DFT results

We ran r²SCAN+rVV10 on Hg<sub>8</sub>Pd<sub>5</sub>Te<sub>2</sub> (space group P-4m2, no. 115) and found that its bulk modulus K is 88 GPa.
We ran HSE06 hybrid DFT on AlFe<sub>4</sub>GeO<sub>8</sub> (space group R3, no. 146) and found that its theoretical minimum direct band gap is 1.51 eV.
When Ba3Cu2Ga (space group C2/m) is calculated with r2SCAN meta-GGA, the density ρ is 4.46 g cm⁻³, the cohesive energy is 2.96 eV atom⁻¹ and the density of states at the Fermi level is 0.693 per eV per atom.
When KSb (space group P2<sub>1</sub>/c, no. 14) is calculated with r²SCAN+rVV10, the bulk modulus K is 18 GPa.
We ran r2SCAN meta-GGA on Ga<sub>3</sub>Cr<sub>2</sub>Si (space group Cmce, no. 64) and found that its cell volume per atom is 15 Å3/atom.
We ran DFT (PBEsol) on Ni5Pd30B4 (space group I4/m) (remark: the magnetic order is undecided) and found that its net magnetic moment μ is 0.2 μB/atom.
When Co<sub>4</sub>Fe<sub>9</sub> (space group I4/m, no. 87) is calculated with r2SCAN meta-GGA, the shear modulus μ is 98 GPa and the elastic modulus is 252 GPa.
When Os<sub>2</sub>V<sub>2</sub>H<sub>3</sub> (space group Pbam, no. 55) is calculated with r2SCAN meta-GGA, the shear modulus μ is 175 GPa and the elastic modulus is 439 GPa.
When Ag<sub>2</sub>Pd<sub>5</sub>Si<sub>3</sub> (space group Cmc2<sub>1</sub>, no. 36) (no spin) is calculated with r2SCAN meta-GGA, the density ρ is 9.11 g cm⁻³, the cohesive energy is 4.41 eV atom⁻¹ and the density of states at the Fermi level is 0.254 per eV per atom.
When LiNiO2 (space group C2/m) is calculated with r²SCAN+U, the cell volume per atom is 8 Å3/atom.
When CoMn<sub>4</sub>Ge (space group P4<sub>2</sub>/mmc, no. 131) is calculated with r2SCAN meta-GGA, the density ρ is 7.11 g cm⁻³, the energy relative to the most stable decomposition products is 50 meV per atom, the cohesive energy is 3.74 eV atom⁻¹ and the density of states at the Fermi level is 0.48 per eV per atom.
We ran r²SCAN+rVV10 on Rb<sub>3</sub>SeS<sub>2</sub> (space group Immm, no. 71) and found that its net magnetic moment μ is 0.0 μB/atom.